optB88-vdW gives neutral Se_S in MoSSe3Ta (space group P3m1) (24 atoms/cell) (remark: doubtful) a density of states within about 0.4 eV of the Fermi level of 0.360 states/eV per atom. r2SCAN gives Ga substituting for Sn in Hf2CSn MAX phase (space group P63/mmc) (1 in 8) a density of states within about 0.4 eV of the Fermi level of 0.317 states/eV per atom. PBE gives Al2Li3 (space group R-3m) (+1% biaxial strain in the (0001) plane ({111} of the parent cubic lattice)) a density of states within about 0.4 eV of the Fermi level of 0.194 states/eV per atom. optB86b-vdW gives Ba2Pd4P2SbAs (space group I4mm) (remark: doubtful) a density of states within about 0.4 eV of the Fermi level of 0.387 states/eV per atom. PBEsol predicts that neutral V_Ti (site 2 of 2) in HfNbO8Ti2 (space group Cmm2) (24 atoms/cell) (remark: doubtful) has a density of states within about 0.4 eV of the Fermi level of 0.355 states/eV per atom, a spin polarisation near the Fermi level of -24.79 %, a net spin moment of the cell of 1.079 μB and a largest spin moment on one atom of 0.200 μB. PBEsol predicts that Ru_Co in CoFe7 (space group Im-3m) (substituted fraction x = 1/4) has a density of states within about 0.4 eV of the Fermi level of 0.883 states/eV per atom, a spin polarisation near the Fermi level of 20.80 %, a net spin moment of the cell of 69.57 μB and a largest spin moment on one atom of 2.336 μB. LDA predicts that Al9Co7 (space group Pm-3m) has a density of states within about 0.4 eV of the Fermi level of 0.556 states/eV per atom, a spin polarisation near the Fermi level of 9.43 % and a largest spin moment on one atom of 0.303 μB. r2SCAN gives Ga_Ni in NiAs-type NiTe (space group P63/mmc) ((0001)-oriented, in-plane biaxial strain of +0.5%, 1 of 16 sites doped) a density of states within about 0.4 eV of the Fermi level of 0.618 states/eV per atom. PW91 predicts that Li3Mg5 (space group Im-3m) has a density of states within about 0.4 eV of the Fermi level of 0.353 states/eV per atom. PBE+D3(BJ) predicts that PtRhTe4 (space group C2/m) has a density of states within about 0.4 eV of the Fermi level of 0.314 states/eV per atom, a Drude plasma energy (mean over directions) of 4.587 eV, a resistivity times mean free path, ρλ (mean over directions) of 20.50 10⁻¹⁶ Ω m² and an energy of mixing from RhTe2 and PtTe2 in the P-3m1 structure of -21.18 meV/atom. LDA gives Bi substituting for Sn (next to 2 C) in SnSi2CGe2 (space group Cm) (16.7% Bi) a density of states within about 0.4 eV of the Fermi level of 0.186 states/eV per atom. PBEsol gives CHf2N (space group P4/mmm) (remark: doubtful) a density of states within about 0.4 eV of the Fermi level of 0.231 states/eV per atom. revPBE gives Se substituting for S in CeAsS (space group P4/nmm) (25% Se) a density of states within about 0.4 eV of the Fermi level of 1.401 states/eV per atom, a spin polarisation near the Fermi level of 78.50 % and a largest spin moment on one atom of 0.770 μB. PBEsol predicts that Zn_Co in Al2Co (space group P-3m1) (12.5% Zn-doped) has a density of states within about 0.4 eV of the Fermi level of 0.699 states/eV per atom, a spin polarisation near the Fermi level of -39.60 %, a net spin moment of the cell of 9.248 μB and a largest spin moment on one atom of 1.508 μB. r2SCAN gives C_N (next to 2 Hf and 4 Zr) in HfN2Zr (space group P4/mmm) ((001)-oriented, in-plane biaxial strain of +1%, 1 of 16 sites doped) a density of states within about 0.4 eV of the Fermi level of 0.295 states/eV per atom. PBEsol predicts that Hf2WTi2C5 (space group R3m) has a density of states within about 0.4 eV of the Fermi level of 0.240 states/eV per atom.